DFT results

| compound | space group | method | calculated lowest direct bandgap [eV] |
|---|---|---|---|
| LaAgOSe | P4/nmm | DD-RSH-CAM | 2.617 |